Calculated properties

- rutile GeO2 [P42/mnm], cobalt-for-germanium substitution, charge 0, spin 1/2, about D2h symmetry, nucleus: Ge with 6 O at 1.87 to 1.92 Å, 3.42 Å from the atom with the most spin, mean of 4 alike: r2SCAN on HSE06 geometries quadrupole coupling eQVzz/h of ⁷³Ge 16.6 MHz, net spin on the atom (in its Voronoi cell) 0.000 electrons